With rev-vdW-DF2, we obtain for LuLaS3 (space group Cmcm) a formation energy of -2.4 eV/atom.

Calculations on ordered InP0.75Sb0.25 (space group P3m1) with PBEsol yield a cell volume per atom of 28 Å³/atom.

Calculations on BaO3 (space group Aea2) with r2SCAN yield a cell volume per atom of 17 Å³/atom.

Calculations on GaBiF6 (space group R-3) with HSE06 yield a cell volume per atom of 16 Å³/atom.

Calculations on Pt3Ti5 (space group P-4m2) with r2SCAN-L yield a cell volume per atom of 16 Å³/atom.

With PET-OMat-S (machine-learned potential), we obtain for AlMn3V2 (space group Cmmm) (+1.6% [100] uniaxial strain) an elastic strain energy of 2.237 meV atom⁻¹ and a uniaxial normal stress (compression negative) of 3.655 GPa.

Calculations on Y2GeO5 (space group Cmc21) with SCAN0 yield a calculated band-gap energy of 4.8 eV.

With PBEsol, we obtain for Sc3Na2RbTe6 (space group Cm) an aggregate shear-wave velocity V_S of 1.884 km/s and a Debye characteristic temperature from elastic data of 200.8 K.

Calculations on GeSc4STe6 (space group P-3m1) with rVV10 (remark: without LO-TO splitting) yield a highest-frequency Γ mode without LO–TO splitting of 254 cm^-1.

Calculations on ordered Si0.75Sn0.25 (space group I4/mmm) with r2SCAN yield a crystal density of 4.690 g/cm³, a nearest-neighbor distance averaged over all atoms of 2.862 Å, an a of 4.548 Å, a lattice parameter c of 6.947 Å and a mean distance d_avg of the 12 nearest atoms from the Si site of 2.980 Å.

With PBEsol, we obtain for Mo3TiC4 (space group Cmmm) (on the lattice of Nb3TiC4) a mean density of states in a window of roughly ±0.2 eV centred on E_F of 0.548 states/eV per atom.

Calculations on GaIn3Cu4O8 (space group P-3m1) with PBEsol (remark: without LO-TO splitting) yield a highest-frequency Γ mode without LO–TO splitting of 714 cm^-1.

With HSE03, we obtain for MoMgSe4 (space group C2/c) (ε_biax = +1.5% in the (010) plane) a calculated band-gap energy of 0.2 eV.

Calculations on AlGa5P4As2 (space group P3m1) (+1% [11-20] uniaxial strain) with PET-OMat-S (machine-learned potential) yield a lowest optical phonon frequency at Γ (imaginary shown as negative) of 39.93 cm^-1.

Calculations on CuAl2Mo (space group P4/mmm) with PBEsol yield a lowest optical phonon frequency at Γ (imaginary shown as negative) of 109.6 cm^-1.

Calculations on FeFrF6 (space group R-3) with r2SCAN (remark: without LO-TO splitting) yield a highest-frequency Γ mode without LO–TO splitting of 676 cm^-1.

Calculations on AlGaCuAu (space group Cmme) with PBEsol yield a bulk modulus B_0 of 103 GPa.

With HSEsol, we obtain for Pb2Co2ZrLa (space group P-3m1) a calculated band-gap energy of 0.0 eV.

With OFR2, we obtain for Ga4BP4Sb (space group R3m) a mean density of states in a window of roughly ±0.2 eV centred on E_F of 0.098 states/eV per atom.

Calculations on AlGa3NAs3 (space group Amm2) with SCAN+rVV10 yield a mean density of states in a window of roughly ±0.2 eV centred on E_F of 0.090 states/eV per atom.

With HSE06, we obtain for RhRuZrMg (space group F-43m) a lowest optical phonon frequency at Γ (imaginary shown as negative) of 181.6 cm^-1.

Calculations on Cu3Ca2Sb (space group R-3m) (lattice fixed to that of Ca2Pd3Sb) with r2SCAN yield a calculated band-gap energy of 0.0 eV.

With PBEsol, we obtain for FePtAgNi5 (space group P4/mmm) a mean density of states in a window of roughly ±0.2 eV centred on E_F of 1.120 states/eV per atom, a near-E_F spin polarization of -62.07 %, a G_VRH of 81.17 GPa, a VRH Young's modulus of 215.9 GPa, a C11 of 294.1 GPa and a C12 of 166.8 GPa.

Calculations on CuAl2-type NiTa2 (ε_biax = -1.5% in the (001) plane) with BEEF-vdW yield a calculated band-gap energy of 0.0 eV. Experiment gives unstrained NiTa2 (C16, I4/mcm) a band gap of 0 eV (a metal, no gap).